Calculated properties

At the LDA+U level, Sn2SbTaO6 (Amm2, no. 38) shows a calculated band-gap energy of 1.18 eV.